Computed values

C15 V₂Ta (#227), point defect Pt(V), 1 in 16 | r2SCAN | DOS within ~0.4 eV of E_F: 0.676 states/eV per atom